DFT results

* amorphous Al2O3 film surface with an areal OH density of 7.2/nm², reaction O-H* + RuCpEt(CO)2 → O-Ru(C5H5)(CO)2* + C2H6 (RuCpEt(CO)2 = dicarbonyl(cyclopentadienyl)(ethyl)ruthenium), in-plane cell area 1.11 nm²: ωB97M-V//r2SCAN+rVV10 (remark: r2SCAN+rVV10 missed its lab check on barriers; includes a surface proton's move; one patch of a glass that a learned potential made; the saddle may be that of another motion; the slab has a lower form) activation barrier (from the adsorbed state) 1.71 eV